Computed values

At the DFT-HSE06 level, SrCu₂GeS₄(101̄0) (#154) (outermost layer S, subsurface Cu, from the bulk band edges) shows an electron affinity of 3.08 eV.
At the DFT-r2SCAN level, the (103) surface of LiUN2 (I41/amd) (ending in Li over half a plane of N and N, from the bulk band edges) shows an electron affinity of 2.22 eV.
At the r2SCAN+rVV10 level, BaSb₂F₁₂(1̄11) (#2) (outermost layer F, subsurface half a plane of F, F, Sb, F, 2 F and Ba, from the bulk band edges) shows an electron affinity of 4.89 eV.
According to r2SCAN+rVV10, CsEuBr₃(001) (#62) (outermost layer 2 Br, subsurface Br, from the bulk band edges) has an electron affinity of 2.14 eV.
At the DFT-r2SCAN level, wurtz-stannite Ag₂CdGeS₄(010) (outermost layer Ag₂S₂, subsurface GeS, from the bulk band edges) shows an electron affinity of 4.60 eV.
According to DFT-r2SCAN, Cu₂HgSiSe₄(010) (#31) (outermost layer 2 Se, subsurface 2 Cu, from the bulk band edges) has an electron affinity of 4.66 eV.
At the DFT-HSE06 level, huntite-type SmFe₃(BO₃)₄(112̄3) (outermost layer O (out of BO), subsurface half a plane of B, Sm, half a plane of O, O, O, half a plane of Fe, BO, 2 O, half a plane of O and Fe, from the bulk band edges) (remark: 4f levels left out) shows an electron affinity of 4.01 eV.
At the DFT-HSE06 level, C₆H₁₂Cl₂GeSe₂(110) (#36) (outermost layer Cl, subsurface Cl, Ge, H, CH₂, 2 H, H, C, CSe and H, from the bulk band edges) shows an electron affinity of 2.88 eV.
At the DFT-r2SCAN level, alpha-CaAlF₅(112̄) (outermost layer F, subsurface F and F, from the bulk band edges) shows an electron affinity of 1.17 eV.
At the DFT-r2SCAN level, HfTi₂Ni₄Sb₄(001) (#121) (outermost layer 2 Ni, subsurface Sb, from the bulk band edges) shows an electron affinity of 3.67 eV.
At the DFT-r2SCAN level, Al₂GeO₅(110) (#58) (outermost layer 2 O, subsurface half a plane of Al₂Ge₂O₂ and O, from the bulk band edges) shows an electron affinity of 5.01 eV.
At the DFT-HSE06 level, a (210) slab of hashemite (BaCrO₄) (outermost layer O, subsurface O and BaCrO₂, from the bulk band edges) shows an electron affinity of 4.35 eV.
At the DFT-HSE06 level, C₆H₈CdI₂N₄(001) (#15) (outermost layer H, subsurface CH, from the bulk band edges) shows an electron affinity of 1.09 eV.
According to DFT-r2SCAN, the (122) surface of Na2Cu5Si4O14 (P-1) (ending in O (out of SiO) over O, Si, Si (out of SiO) and O, from the bulk band edges) has an electron affinity of 4.80 eV.
According to DFT-HSE06, PtSnO₄(100) (#109) (outermost layer O, subsurface PtSnO₂, from the bulk band edges) has an electron affinity of 5.61 eV.
According to DFT-r2SCAN, the (101) surface of AgPdAuF6 (P42nm) (ending in AuF over F, from the bulk band edges) has an electron affinity of 6.30 eV.